[DFT (r2SCAN)] LaMg2InGa (I4mm): La 5d PDOS per atom integrated over occupied states = 2.2, normalized first moment of the occupied La 5d projected density of states about EF = -1.76 eV, La 4f PDOS per atom integrated over occupied states = 0.1, normalized first moment of the occupied La 4f projected density of states about EF = -1.22 eV, In 5s PDOS per atom integrated over occupied states = 1.3, normalized first moment of the occupied In 5s projected density of states about EF = -5.88 eV
[DFT (r2SCAN)] SrMg3Rh (P21/m): theoretical band gap = 0.00 eV
[DFT (r2SCAN)] ScCo4Ru (F-43m): abs. cross section per particle volume (small sphere in water, 400–700 nm) = 11 μm²/μm³, abs. cross section per particle volume (small sphere in water, 700–1350 nm) = 4.0 μm²/μm³
[DFT (r2SCAN)] LiAmTiO4 (P4/nmm): theoretical energy gap Eg in the insulating spin channel = 3.02 eV
[r²SCAN+rVV10] Nd3TiSb5 (P63/mcm): perceptual lightness L* = 76, CIE 1976 a* coordinate = 4, b* value = 1, CIE 1976 a,b chroma = 5
[DFT (r2SCAN)] Ni12ZnGe3 (P4/mmm): plasma energy = 2.30 eV, RMS Fermi velocity = 1.97 ×10⁵ m/s, electrical resistivity times electron MFP = 22.1 ×10⁻¹⁶ Ω m², lowest plasma frequency ωp = 1.86 eV, maximum Drude plasma frequency = 2.49 eV, product of resistivity and electron mean free path along the most favourable axis = 19.2 ×10⁻¹⁶ Ω m²
[DFT (r2SCAN)] Fe6Ga2C (P4/mmm): average imaginary part of the interband relative permittivity (800–2500 nm) = 37
[DFT (r2SCAN)] LaY2Ag2 (Cmcm): bare Drude plasma energy = 3.21 eV, smallest eigenvalue of the unscreened plasma frequency tensor = 2.09 eV, lowest plasmon excitation energy = 11.17 eV, plasmonic quality factor −ε1/ε2 at 633 nm = 0.34, total solar absorptance of an opaque surface = 40 %, visible transmittance T_vis at a film thickness of 10 nm = 35 %
[hybrid DFT (HSE06)] Cs2CeI4Br2 (C2/m): theoretical band gap = 1.83 eV
[DFT (r2SCAN)] Ca2Pt6P (C2/m): average imaginary part of the interband relative permittivity (800–2500 nm) = 39
[DFT (r2SCAN)] TiCoIr2 (P4/mmm): R(450 nm) = 64 %, R(550 nm) = 59 %, R(633 nm) = 56 %, R(650 nm) = 56 %
[r²SCAN+U+rVV10] PbMnInCl5 (C2/c): E_f = -1.28 eV per atom
[r²SCAN+U] MnSn2TeO8 (Cmmm): log-log slope of magnetic moment versus volume = 0.04, bulk modulus = 184 GPa
[r²SCAN+U] CaInPuBr6 (P-31c): mean Ca Bader volume = 13.9 Å3, mean In Bader volume = 33.5 Å3, mean Pu Bader volume = 21.7 Å3, mean Br Bader volume = 43.4 Å3
[DFT (r2SCAN)] MnIr3Ga2 (Cmmm): Vzz(Mn) = 1.12 ×10²¹ V/m², ηQ(Mn) = 0.09, magnitude of CQ(Mn) = 8.93 MHz, maximum manganese nuclear quadrupole resonance (NQR) frequency = 2.67 MHz
[DFT (r2SCAN)] Y3NCl6 (P-1): mean Y Bader volume = 14.1 Å3, mean N Bader volume = 15.6 Å3, mean Cl Bader volume = 29.5 Å3
[r²SCAN+rVV10 shifted to the HSE06 gap] RbTmSnCl6 (P312): n(E ⊥ c) at 589 nm = 1.85, index of refraction for c-polarized light (589 nm) = 1.78
[DFT (r2SCAN)] Zn2TiON2 (Cmc21): electron effective mass m* = 1.40 m₀
[DFT (r2SCAN)] La2NiSn3 (Cm): Re(ε) at 633 nm = -0.37, imaginary permittivity ε″ at 633 nm = 21
[r²SCAN+U] BiCuF6 (Fm-3m): mean Bader charge on bismuth atoms = 2.43 e, mean Bader charge on copper atoms = 1.75 e, mean Bader charge on fluorine atoms = -0.70 e
[r²SCAN+rVV10] Zn(IO3)2·2H2O (P-1): O 2p PDOS per atom integrated over occupied states = 5.0, centre of gravity of the occupied O 2p states with respect to the top of the valence band = -2.74 eV
[hybrid DFT (HSE06)] Sr7Mn4O13 (P21/c): theoretical band gap = 3.65 eV
[DFT (r2SCAN)] K5AmMo4O16 (P2/m): mean Bader charge on potassium atoms = 0.88 e, mean Bader charge on americium atoms = 2.21 e, mean Bader charge on molybdenum atoms = 2.69 e, mean Bader charge on oxygen atoms = -1.09 e
[r²SCAN+rVV10] NpSn2F8 (C2/m): μ_Np = 2.57 Bohr magnetons
[DFT (r2SCAN)] BaZnGa (Cmce): Zn–Ga nearest-neighbor distance = 2.53 Å, Ba–Ga nearest-neighbor distance = 3.59 Å
[r²SCAN+rVV10] CaPu2Te4 (I-42d): magnetic moment = 1.43 Bohr magnetons per atom
[DFT (r2SCAN)] LaAg2Ga2 (P4/nmm): abs. cross section per particle volume (small sphere in water, 400–700 nm) = 25 μm²/μm³, abs. cross section per particle volume (small sphere in water, 700–1350 nm) = 5.6 μm²/μm³
[DFT (r2SCAN)] Mg2Pd3In (P-3m1): Vzz(Mg) = 0.16 ×10²¹ V/m², ηQ(Mg) = 0.00, magnitude of CQ(Mg) = 0.760 MHz, maximum magnesium nuclear quadrupole resonance (NQR) frequency = 0.228 MHz, Vzz(In) = -2.42 ×10²¹ V/m², ηQ(In) = 0.00
[r²SCAN+U] CrSn(SO4)2 (C2/m): elastic stiffness C46 = 2.5 GPa
[DFT (r2SCAN)] V3Mo2Al (P4/mmm): Vzz(Mo) = -0.32 ×10²¹ V/m², ηQ(Mo) = 0.00, magnitude of CQ(Mo) = 0.172 MHz, maximum molybdenum nuclear quadrupole resonance (NQR) frequency = 0.052 MHz, Vzz(Al) = -1.68 ×10²¹ V/m², ηQ(Al) = 0.00
[DFT (r2SCAN)] Pt8Ge (I4/mmm): DOS at EF = 1.11 per eV per atom
[DFT (r2SCAN)] VMn3Pd12 (P4/mmm): plasma energy = 4.02 eV, RMS Fermi velocity = 3.36 ×10⁵ m/s, electrical resistivity times electron MFP = 12.5 ×10⁻¹⁶ Ω m², lowest plasma frequency ωp = 3.26 eV, maximum Drude plasma frequency = 4.35 eV, product of resistivity and electron mean free path along the most favourable axis = 10.5 ×10⁻¹⁶ Ω m²